Computed values

hybrid DFT (HSE06) predicts that C6H14Mn2N2O10P2 (P21/c, monoclinic) has a theoretical direct band gap of 3.83 eV.